Computed values

According to DFT (r2SCAN), the 121Sb Mössbauer effect in MgPd₂Sb₂ (space group Pmmn) has an average Mössbauer isomer shift (IS) referenced to InSb of -1.12 mm/s.
At the r²SCAN+rVV10 level, the 121Sb Mössbauer spectrum of Sb2OTe2 (space group C2/m) shows an average Mössbauer isomer shift (IS) referenced to InSb of -5.11 mm/s.
At the r²SCAN+rVV10 level, the 121Sb Mössbauer effect in Bi₇Sb₃ (space group R3m) shows an average Mössbauer isomer shift (IS) referenced to InSb of -2.53 mm/s.
According to r²SCAN+rVV10, the 121Sb Mössbauer effect in Ba₂ThCd₂Sb₄ (space group C2/m) has an average Mössbauer isomer shift (IS) referenced to InSb of 0.68 mm/s.